With r2SCAN, we obtain for the (11-20) surface of Pt7Ni2 (P-31m) (9.4 Å film) a magnetic moment of 0.5 μB per atom.
Calculations on Te at the Se position (site 1 of 2) in a sheet of In2SSe2 (substituted fraction x = 1/8) with r2SCAN yield an ionization energy of 6.1 eV.